Computed values

tin substituting for zinc together with added hydrogen near the amorphous Al2O3/amorphous InGaZn4O7 interface, d_int = 6.8 Å (in a-InGaZn4O7, from interface #1); HISS (remark: one site in one model; a metastable level in HSE06; the same calculation in HSE06 missed its lab check); (+2/+1) charge transition level above the VBM of amorphous InGaZn4O7: 2.23 eV